Q: What does HISS+SOC give for the As2 In5 P1 Sb2 (100) surface (Imm2) (thickness t = 8.8 Å)?
A: The theoretical E_gap is 1.6 eV.

Task: estimate the vdW-DF result for copper silicofluoride (P-1).
Answer: theoretical E_gap 0.2 eV

Q: What does HISS give for the (100) surface of Hf3Al2 (P42/mnm) (7.5 Å film)?
A: The theoretical E_gap is 0.0 eV.

Q: What does TASK give for the trinickel silicide (100) surface (I4/mmm) (thickness t = 7.0 Å)?
A: The theoretical E_gap is 0.0 eV.
Experiment gives bulk Ni3Si (Pm-3m) a band gap of 0 eV (metallic, no gap).